Calculated properties

According to DFT-r2SCAN, Ta substituting for Al at the Σ3 (111)[1-10] symmetric tilt grain boundary in RuAl with the CsCl structure (most stable site, solute coverage of 1 atom per 0.62 nm²) has a nearest Ru neighbor distance of the Ta solute of 2.56 Å, a nearest Al neighbor distance of the Ta solute of 3.02 Å, a Bader charge of solute Ta of 1.37 e, a μ_Hirshfeld(Ta solute) of 0.00 μ_B and a Voronoi cell volume of the Ta solute of 14.9 Å^3.